Calculated properties

Ti$_{3}$RhC$_{2}$ in P6$_{3}$/mmc was studied in DFT (r2SCAN), where its ħω_p equals 3.86 eV, its RMS Fermi velocity equals 4.61 ×10⁵ m/s, its ρλ equals 16.4 ×10⁻¹⁶ Ω m², its ω$_{p}$,min equals 2.60 eV, its max. plasma freq. equals 4.35 eV and its product of resistivity and electron mean free path along the most favourable axis equals 13.6 ×10⁻¹⁶ Ω m².
Y$_{3}$PdN in Cmcm was studied in DFT (r2SCAN), where its ħω_p equals 2.55 eV, its RMS Fermi velocity equals 3.05 ×10⁵ m/s, its ρλ equals 25.2 ×10⁻¹⁶ Ω m², its ω$_{p}$,min equals 1.38 eV, its max. plasma freq. equals 3.37 eV and its product of resistivity and electron mean free path along the most favourable axis equals 16.2 ×10⁻¹⁶ Ω m².
W$_{4}$Cr$_{5}$ in I4/mmm was studied in DFT (r2SCAN), where its ħω_p equals 3.28 eV, its RMS Fermi velocity equals 4.58 ×10⁵ m/s, its ρλ equals 22.9 ×10⁻¹⁶ Ω m², its ω$_{p}$,min equals 3.12 eV, its max. plasma freq. equals 3.56 eV and its product of resistivity and electron mean free path along the most favourable axis equals 20.5 ×10⁻¹⁶ Ω m².
RbMgZnF6 in Imma was studied in DFT (r2SCAN), where its ħω_p equals 1.05 eV, its RMS Fermi velocity equals 1.35 ×10⁵ m/s, its ρλ equals 66.2 ×10⁻¹⁶ Ω m², its ω$_{p}$,min equals 0.89 eV, its max. plasma freq. equals 1.28 eV and its product of resistivity and electron mean free path along the most favourable axis equals 55.5 ×10⁻¹⁶ Ω m².
Ba2DyCu4O8 in Cmmm was studied in DFT (r2SCAN), where its ħω_p equals 2.38 eV, its RMS Fermi velocity equals 4.45 ×10⁵ m/s, its ρλ equals 40.0 ×10⁻¹⁶ Ω m², its ω$_{p}$,min equals 0.53 eV, its max. plasma freq. equals 3.95 eV and its product of resistivity and electron mean free path along the most favourable axis equals 15.1 ×10⁻¹⁶ Ω m².
Within DFT (r2SCAN), VW$_{3}$P$_{8}$ in Cm is found to have a ħω_p of 2.09 eV, an RMS Fermi velocity of 3.11 ×10⁵ m/s, a ρλ of 39.3 ×10⁻¹⁶ Ω m², an ω$_{p}$,min of 1.62 eV, a max. plasma freq. of 2.76 eV and a product of resistivity and electron mean free path along the most favourable axis of 25.0 ×10⁻¹⁶ Ω m².
Ca$_{4}$Ag$_{2}$ZnGa in R$\bar{3}$m was studied in DFT (r2SCAN), where its ħω_p equals 4.56 eV, its RMS Fermi velocity equals 6.67 ×10⁵ m/s, its ρλ equals 17.2 ×10⁻¹⁶ Ω m², its ω$_{p}$,min equals 4.47 eV, its max. plasma freq. equals 4.74 eV and its product of resistivity and electron mean free path along the most favourable axis equals 16.8 ×10⁻¹⁶ Ω m².
Within DFT (r2SCAN), Zr$_{10}$GeSb$_{6}$ in P$\bar{3}$1m is found to have a ħω_p of 2.25 eV, an RMS Fermi velocity of 2.63 ×10⁵ m/s, a ρλ of 29.9 ×10⁻¹⁶ Ω m², an ω$_{p}$,min of 1.95 eV, a max. plasma freq. of 2.75 eV and a product of resistivity and electron mean free path along the most favourable axis of 21.8 ×10⁻¹⁶ Ω m².